Calculated properties

Y$_3$Ag$_2$Al(10$\bar{1}$0) surface (space group P$\bar{3}$m1), 17.5 Å thick film by r2SCAN meta-GGA => surface energy 1.16 J/m2
Ag$_2$GaBO$_4$(100) surface (space group I$\bar{4}$), 4.8 Å thick film by HSE06 hybrid DFT => surface energy 0.50 J/m2
La$_2$TaN$_3$O(100) surface (space group Immm), 5.9 Å thick film by HSE06 hybrid DFT => surface energy 1.50 J/m2
CaMnSb2 (space group P4/nmm), (100) surface, 10.7 Å film by rev-vdW-DF2 (remark: not the ground state; doubtful: it includes the strain energy of another functional's geometry) => surface energy 0.87 J/m2
SnZnO$_2$(001) surface (space group P$\bar{1}$), 4.4 Å thick film by DFT-LDA (remark: doubtful: it includes the strain energy of another functional's geometry) => surface energy 0.43 J/m2
Y$_2$Pt$_2$Sn(100) surface (space group P4/mbm), 11.4 Å thick film by r²SCAN+SOC => surface energy 1.45 J/m2
SrMgZn$_2$Ge$_2$(11$\bar{2}$0) surface (space group P$\bar{3}$m1), 8.6 Å thick film by HSE06 hybrid DFT (remark: doubtful: it includes the strain energy of another functional's geometry) => surface energy 0.62 J/m2
KSrBr3 (space group Cmcm), (100) surface, 8.8 Å film by HISS+SOC (remark: doubtful: it includes the strain energy of another functional's geometry) => surface energy 0.30 J/m2